Computed values

Q: What does vdW-DF-cx give for a (110) film of VRu (about 13 Å thick, with Pt for the outermost Ru)?
A: The WF is 5.1 eV.

Task: estimate the DFT-HSE06 result for the (100) surface of Ta2NbW5 in I4/mmm (11.3 Å film).
Answer: WF 4.9 eV

Task: estimate the DFT (LDA) result for a (11-20)-oriented surface of Zr2S3 in R-3, #148 (film 6.1 angstroms in thickness).
Answer: WF 4.7 eV

Task: estimate the DFT-PBEsol result for a (1 0 0)-oriented surface of IrZn8 in I4/mmm, #139 (film 8.1 angstroms in thickness).
Answer: WF 4.0 eV

Task: estimate the BEEF-vdW result for a (0 1 0)-oriented surface of Ca3Ag2Ge4 in C2/m, #12 (film 8.7 angstroms in thickness).
Answer: WF 3.7 eV

Task: estimate the DFT-PBEsol result for a (1 0 0)-oriented surface of NbNi2Si2 in I4/mmm, #139 (film 7.2 angstroms in thickness).
Answer: WF 4.9 eV

Task: estimate the DFT-HSE06 result for a (11-20) thin film of Au2InSn (thickness: approx. 8 Å, indexing: ordered cell).
Answer: WF 4.3 eV

Task: estimate the DFT-r2SCAN result for a (1 0 0)-oriented surface of beta-tungsten monoboride in Cmcm, #63 (film 9.5 angstroms in thickness).
Answer: WF 4.8 eV